Within LAK on r²SCAN geometries, a Ga atom (bonded to 5 O; to 4 O without the defect; 3.70 Å from the defect) at interstitial H (charge -1; as a hydroxyl; nearest metals Ga at 2.4 Å, Zn at 2.5 Å, Zn at 2.7 Å, Ga at 3.2 Å and Ga at 3.2 Å) in amorphous Ga-Zn oxide (Ga:Zn = 2:1) (remark: such values missed their lab check; a learned potential made the glass; metals trap two of the electrons) is found to have a C_Q(⁷¹Ga) of -19.9 MHz.
Within HSE06 on r²SCAN geometries, a Ga atom (bonded to 5 O; 3.60 Å from the defect) at an O vacancy holding one H (charge +1; as H on metal; the missing O was bonded to 3 Ga; nearest metals Ga at 1.9 Å, Ga at 2.0 Å, Ga at 2.1 Å, Ga at 3.0 Å and Ga at 3.5 Å) in a-GaZnO (Ga:Zn = 5:1) (remark: such values missed their lab check; a learned potential made the glass) is found to have a C_Q(⁷¹Ga) of 10.8 MHz.